{"compound": "cesium cadmium telluride Cs4CdTe3", "space_group": "#136", "method": "r2SCAN+rVV10", "heat of formation [eV per atom]": -1.1}
{"compound": "BeCu2GeSe4", "space_group": "#82", "method": "HSE06", "calculated E_gap [eV]": 1.4}